| formula | system | theory | remark | net charge on C from ground-state IAO population analysis [e] |
|---|---|---|---|---|
| nitrided SiO2 on the polar faces of 4H-SiC | C atom (bonded to 1 H at 1.10 Å and 3 Si at 1.92 to 1.96 Å; bonded to the added H; 3.9 Å into the 4H-SiC from the interface at the Si face (0001) of 4H-SiC) at interstitial H (charge +1; 4.5 Å into the 4H-SiC from the interface at the Si face (0001) of 4H-SiC) in a stack | HSE06 hybrid DFT | one small model of the interface | -0.98 |